Simulation summary

BaSrBi2O6 in P21, electrons by HSE06+SOC -> 900 K Seebeck coefficient when doped to 1e+18 carriers per cubic centimeter -524 uV/K, 900 K Seebeck coefficient when doped to 1e+19 carriers per cubic centimeter -365 uV/K, 900 K Seebeck coefficient when doped to 1e+20 carriers per cubic centimeter -199 uV/K, 900 K Seebeck coefficient when doped to 1e+21 carriers per cubic centimeter -82 uV/K
BaSr4S5 in Immm, electrons by HSE06+SOC -> 900 K Seebeck coefficient when doped to 1e+18 carriers per cubic centimeter -637 uV/K, 900 K Seebeck coefficient when doped to 1e+19 carriers per cubic centimeter -439 uV/K, 900 K Seebeck coefficient when doped to 1e+20 carriers per cubic centimeter -246 uV/K, 900 K Seebeck coefficient when doped to 1e+21 carriers per cubic centimeter -89 uV/K
monoclinic La$_4$N$_2$Te$_2$S in C2/m, p-type carriers by HSE06+SOC -> 900 K Seebeck coefficient when doped to 1e+18 carriers per cubic centimeter 614 uV/K, 900 K Seebeck coefficient when doped to 1e+19 carriers per cubic centimeter 448 uV/K, 900 K Seebeck coefficient when doped to 1e+20 carriers per cubic centimeter 259 uV/K, 900 K Seebeck coefficient when doped to 1e+21 carriers per cubic centimeter 105 uV/K
tetragonal ErBi$_2$O$_4$I in P4/mmm, CB electrons by HSE06 -> 900 K Seebeck coefficient when doped to 1e+18 carriers per cubic centimeter -459 uV/K, 900 K Seebeck coefficient when doped to 1e+19 carriers per cubic centimeter -266 uV/K, 900 K Seebeck coefficient when doped to 1e+20 carriers per cubic centimeter -104 uV/K
HgCd2Te2Se in Cmc21, holes by r2SCAN+SOC (remark: The undoped crystal's own electrons and holes change the coefficient by 10 μV/K or more up to 10¹⁸ per cm³ at 600 K and up to 10¹⁹ at 900 K, and the second set's often at heavier doping and lower temperature too. Those values, of which some even have their sign reversed, hang on the gap, and on giving electrons and holes the same relaxation time. r2SCAN usually makes a gap too narrow. HSE06 gives these bands a gap of 0.78 eV) -> 900 K Seebeck coefficient when doped to 1e+18 carriers per cubic centimeter -132 uV/K, 900 K Seebeck coefficient when doped to 1e+19 carriers per cubic centimeter 356 uV/K, 900 K Seebeck coefficient when doped to 1e+20 carriers per cubic centimeter 243 uV/K, 900 K Seebeck coefficient when doped to 1e+21 carriers per cubic centimeter 87 uV/K
ZnBe3Se4 in P-43m, holes by r2SCAN+SOC -> 900 K Seebeck coefficient when doped to 1e+18 carriers per cubic centimeter 680 uV/K, 900 K Seebeck coefficient when doped to 1e+19 carriers per cubic centimeter 482 uV/K, 900 K Seebeck coefficient when doped to 1e+20 carriers per cubic centimeter 290 uV/K, 900 K Seebeck coefficient when doped to 1e+21 carriers per cubic centimeter 133 uV/K
monoclinic Li$_2$C$_2$O$_4$ (lithium oxalate) in P2$_1$/c, CB electrons by HSE06+SOC -> 900 K Seebeck coefficient when doped to 1e+18 carriers per cubic centimeter -806 uV/K, 900 K Seebeck coefficient when doped to 1e+19 carriers per cubic centimeter -608 uV/K, 900 K Seebeck coefficient when doped to 1e+20 carriers per cubic centimeter -410 uV/K, 900 K Seebeck coefficient when doped to 1e+21 carriers per cubic centimeter -213 uV/K
trigonal Sr$_3$Al$_3$TaSi$_2$O$_{14}$ in P321, p-type carriers by HSE06+SOC -> 900 K Seebeck coefficient when doped to 1e+18 carriers per cubic centimeter 810 uV/K, 900 K Seebeck coefficient when doped to 1e+19 carriers per cubic centimeter 612 uV/K, 900 K Seebeck coefficient when doped to 1e+20 carriers per cubic centimeter 413 uV/K, 900 K Seebeck coefficient when doped to 1e+21 carriers per cubic centimeter 214 uV/K